Calculated properties

We ran HSE06 hybrid DFT on the In<sub>Sn</sub>–In<sub>Sn</sub> complex in rutile SnO<sub>2</sub> (charge 0, spin 1, about Cs symmetry, nucleus: Sn with 6 O at 2.01 to 2.13 Å, 2.13 Å from the atom with the most spin) (remark: the isotropic part lacks core polarization) and found that its smallest-magnitude ¹¹⁹Sn A-tensor principal component is 69.9 MHz, its intermediate-magnitude principal value of the ¹¹⁹Sn hyperfine tensor is 73.4 MHz and its tin-119 hyperfine tensor eigenvalue with the largest absolute value is 81.3 MHz.